Fe2Ni9Pt [P4/mmm], +2% (001) biaxial strain by DFT-PBEsol → net moment 0.95 μB/atom
2H-CSi [P63mc], wurtzite starting geometry by PW91 (remark: doubtful: it includes the strain energy of another functional's geometry) → energy relative to the P63mc (form 1) structure 3.61 meV/atom
Zr2TaCo3 [Cm], on the lattice of Ti2TaCo3 by DFT-r2SCAN → calculated band gap 0.00 eV
AsBrCdHg [R3m], same cell size and shape as CdHgAsCl by DFT-PBE → calculated band gap 0.00 eV